compound & space group & system & method & result & lab value \\
\hline
elemental silver & Fm-3m & - & r2SCAN & lattice constant a 4.104 Å; density 10.37 g/cm³; mean distance to the nearest neighbour 2.902 Å; shortest distance between two atoms 2.902 Å & a = 4.1 Å (fcc, 298 K), density 10.5 g/cm³ (pure) \\
CaMg$_{6}$Cu$_{6}$ & C2/m & - & r2SCAN & lattice constant a 10.51 Å; lattice constant b 9.162 Å; lattice constant c 5.187 Å & - \\
CaIn$_{3}$ & P6$_{3}$/mmc & sodium substituting for calcium ($\mathrm{Na_{Ca}}$), 1 in every 6 substituted & r2SCAN & lattice constant a 6.718 Å; lattice constant c 5.277 Å; mean distance from the doped site to its 12 nearest neighbours 3.302 Å; change in volume per atom -0.499 % & - \\
RbAlS$_{2}$ & Ama2 & - & r2SCAN & lattice constant a 5.803 Å; lattice constant b 12.39 Å; lattice constant c 7.064 Å & - \\
AlPSSe$_{3}$ & P1 & - & HSE06 & lattice constant a 5.835 Å; lattice constant b 5.938 Å; lattice constant c 6.090 Å & - \\
L12 Mn3Ge & Pm-3m & Co substituting for Mn, 1 in 24 & r2SCAN & lattice constant a 3.768 Å; mean distance from the doped site to its 12 nearest neighbours 2.651 Å; change in volume per atom -0.895 % & - \\
LaY$_{2}$In$_{9}$ & P4/mmm & - & r2SCAN & lattice constant a 4.662 Å; lattice constant c 14.00 Å & - \\
Cd3Zn2SeTe4 & Imm2 & - & HSE06 & lattice constant a 4.445 Å; lattice constant b 4.463 Å; lattice constant c 31.66 Å; density 5.591 g/cm³; mean distance to the nearest neighbour 2.695 Å; shortest distance between two atoms 2.557 Å & - \\
GaAl$_{3}$As$_{4}$ & P3m1 & tin substituting for gallium ($\mathrm{Sn_{Ga}}$) (site 2 of 2), dopant: Sn, 12.5% & r2SCAN & lattice constant a 4.025 Å; lattice constant c 26.37 Å; mean distance from the doped site to its 4 nearest neighbours 2.626 Å; change in volume per atom 1.172 % & - \\
Nb$_{2}$Pd$_{9}$Zn & P4/mmm & - & r2SCAN & lattice constant a 3.920 Å; lattice constant c 11.75 Å & - \\
MgZnSSe & P6$_{3}$mc & - & r2SCAN & lattice constant a 4.015 Å; lattice constant c 13.02 Å & - \\
A15 niobium-germanium & - & tantalum substituting for niobium ($\mathrm{Ta_{Nb}}$), 1 in every 24 substituted & r2SCAN & lattice constant a 5.147 Å; change in volume per atom 0.020 % & - \\